Computed values

Compound & Symmetry & Method & Remark & Result \\
\hline
V2O2CN2 & P-3m1 & DFT-r2SCAN & - & field gradient Vzz (V) 3.29 ×10²¹ V/m²; field gradient's asymmetry (V) 0.00; quadrupole coupling size (V) 4.14 MHz; highest NQR line (V) 0.886 MHz; field gradient Vzz (C) -3.96 ×10²¹ V/m²; field gradient's asymmetry (C) 0.00 \\
scandium tin telluride Sc5SnTe5 & C2/m & r2SCAN+rVV10 & - & mean interband ε2 from 800 to 2500 nm 7.8 \\
LaAu4Al4 intermetallic & P4_2/nmc & DFT-r2SCAN & - & nearest neighbours (Au–Al) 2.56 Å; nearest neighbours (La–Au) 3.27 Å \\
manganese aluminum silicide MnAl2Si & P6_3/mmc & DFT-r2SCAN & - & interband ε2 (0.5 eV) 39; interband ε2 (0.75 eV) 26; interband ε2 (1 eV) 20; interband ε2 (1.25 eV) 14; interband ε2 (1.5 eV) 10; interband ε2 (2 eV) 8.9 \\
calcium titanium oxide Ca3Ti5O12 & C2/c & r2SCAN+U & - & calculated band gap 1.47 eV \\
ZrNi12 intermetallic & I4/mmm & DFT-r2SCAN & - & states at the Fermi level per eV per atom of its element (Zr 4d) 0.44; states at the Fermi level per eV per atom of its element (Ni 3d) 1.19 \\
Bi2SiO5 & Cmc2_1 & r2SCAN shifted to the HSE06 gap & - & onset of direct absorption at 1 per μm 4.11 eV; calculated onset above band gap 0.09 eV; onset of direct absorption at 10 per μm 5.50 eV; direct absorption at 589 nm 0.00 per μm; efficiency of an ideal solar cell 0.5 μm thick by direct absorption 0.0 % \\
MnIr5Ga4 intermetallic & P4/mmm & DFT-r2SCAN & metallic, and in good metals electrons carry most of the heat & bulk over shear modulus 2.61; longitudinal sound speed 4.83 km/s; transverse sound speed 2.43 km/s; mean sound speed 2.73 km/s; Debye temperature 338 K; minimum lattice thermal conductivity 0.93 W/(m K) \\